First-principles data

Calculations on B at the Σ9 (221)[1-10] symmetric tilt grain boundary in fcc Cu (interstitial, 2.61 solute atoms per nm²) with r²SCAN yield a d_min(B-Cu) of 2.03 Å, a Bader-analysis charge state of the boron solute (negative = electrons gained) of -0.34 e and an expansion normal to the boundary relative to the clean boundary of 0.13 Å.